{"formula": "I2 adsorbed on Si-terminated IrSi(011) (axes b < a < c)", "xc": "RPBE//rev-vdW-DF2", "remark": "the same calculation in rev-vdW-DF2 missed its lab check on binding energies; some starts fell apart, so it may be short-lived", "harmonic free energy of adsorption at 10 Pa (200 °C) [eV]": 0.60, "harmonic free energy of adsorption at 10 Pa (300 °C) [eV]": 0.83, "harmonic free energy of adsorption at 10 Pa (400 °C) [eV]": 1.06}
{"formula": "InP", "case": "In self-interstitial, charge +1, atom: In with 4 P at 2.69 to 2.70 Å and 6 In at 3.09 to 3.10 Å, part of the defect", "xc": "PBEsol ΔSCF on r²SCAN geometries", "remark": "such values missed their lab check, which had only other elements; one k-point can split like atoms by about 0.3 eV", "core-level In 3d binding-energy shift (relative to the perfect crystal) [eV]": -0.06}
{"formula": "gas-phase dissociative ionization e⁻ + SiH3(dmp) → SiH2(dmp)⁺ + H + 2 e⁻", "case": "dmp: 3-dimethylaminopropyl", "xc": "PBE0-D3(BJ)//ωB97X-D3(BJ)", "remark": "not checked against measurements", "thermochemical threshold energy at 0 K [eV]": 7.89}
{"formula": "W on Pd's site in amorphous Pd78Cu6Si16", "case": "mean over sites", "xc": "r²SCAN", "remark": "not checked against measurements; a learned potential made the glass; some hops differ from the host atom's; sites were chosen for an easy hop of the host's atom", "binding energy to a neighbouring Pd vacancy (positive if they attract) [eV]": -0.07}
{"formula": "cation-deficient wurtzite Zn0.67Mg0.33O with 6.25% of cation sites vacant to compensate La on 12.5% of cation sites", "case": "fully relaxed, single Zn23Mg16La6O48 SQS", "xc": "HSE06", "remark": "this method missed its lab check", "theoretical band gap (counting any defect levels) [eV]": 3.2}
{"formula": "cubic W", "sg": "Im-3m, #229", "case": "isolated 1.35 nm thick (110) slab, number of atomic layers N = 6", "xc": "PBEsol on rescaled r²SCAN geometries", "remark": "this method missed its lab check on elements' work functions", "work function [eV]": 4.90}
{"formula": "NiAl(110) surface carrying 4.3 adsorbed iodine atoms per nm², with no adsorbates beforehand", "case": "simulation cell with a 0.92 nm² cross-section parallel to the surface", "xc": "rev-vdW-DF2//r²SCAN+rVV10", "remark": "r2SCAN+rVV10 missed its lab check on level shifts", "work function [eV]": 4.21, "change in work function from the unmodified surface [eV]": -0.68}
{"formula": "amorphous Si3N4 functionalized with fluorine at 4.3 atoms/nm² and NH at 4.3 groups/nm²", "case": "inhibitor layer of (dimethylamino)trimethylsilane (bound by SiMe3(NMe2) → SiC3H9* + C2H6N*, opening a bond of the surface), cell footprint 1.16 nm²", "xc": "ωB97M-V//r²SCAN+rVV10", "remark": "r2SCAN+rVV10 missed its lab check on layers' densities and losses; another form might fill its gaps; one patch of a glass that a learned potential made; the slab has a lower form; this layer may not form", "saturation coverage (until sites run out or further molecules gain over 0.6 eV less than the first) [molecules per nm²]": 0.9}
{"formula": "gas-phase ion-pair formation e⁻ + Rh(EtCp)(C2H4) → Rh(C2H4)⁺ + EtCp⁻ + e⁻", "xc": "r²SCAN-D4//ωB97X-D3(BJ)", "remark": "not checked against measurements", "thermochemical threshold energy at 0 K [eV]": 8.89}
{"formula": "AlN(10-10), with one OH on each top Al and one H on each top N, after adsorbing 4.3 HF per nm²", "case": "simulation cell with a 0.93 nm² cross-section parallel to the surface", "xc": "r²SCAN+rVV10", "remark": "a rebuilt layer, which a real surface needn't reach; the starting surface has a lower form", "mean Bader charge before the modification (lifted surface N bonded to 1 H of the added atoms) [e]": -2.09, "mean Bader charge after the modification (lifted surface N bonded to 1 H of the added atoms) [e]": -1.29, "mean length of the intact back bonds to Al before the modification (lifted surface N bonded to 1 H of the added atoms) [Å]": 1.897, "mean length of the intact back bonds to Al after the modification (lifted surface N bonded to 1 H of the added atoms) [Å]": 1.909}
{"formula": "hydroxylated α-Al2O3(0001), with 15.3 bridging OH per nm²", "case": "band of the O-H stretch of OH bonded to two Al (5 modes per cell) at the reacting site after the step O-H* + HfI4 → O-HfI3* + HI, 1.4 nm² cell", "xc": "rev-vdW-DF2", "remark": "not checked against measurements; the product may have lower forms", "infrared intensity (per cell, field normal to the surface) [km/mol]": 230}
{"formula": "one Ag atom on free-standing monolayer GaSe with one Se vacancy in the upper face", "case": "at the transition state for passing through", "xc": "r²SCAN+rVV10", "deformation energy of the sheet [eV]": 3.09}